Calculated properties

## Fe₇Pd₉ (I4/mmm, #139), +1% (110) biaxial strain
SevenNet-l3i5 (machine-learned potential) results
remark: not the ground state; doubtful: it relaxed to a cell whose proportions differ from the given one's by over 8%
energy relative to the unstrained cell: 2.773 meV/atom
mean in-plane stress, positive in tension: 3.174 GPa

## SrNiRuGe₂ (I4̄m2, #119), biaxially strained by +1.6% in the (100) plane, cell otherwise fixed
PET-OMat-S (machine-learned potential) results
energy relative to the unstrained cell: 4.956 meV/atom
mean in-plane stress, positive in tension: 2.489 GPa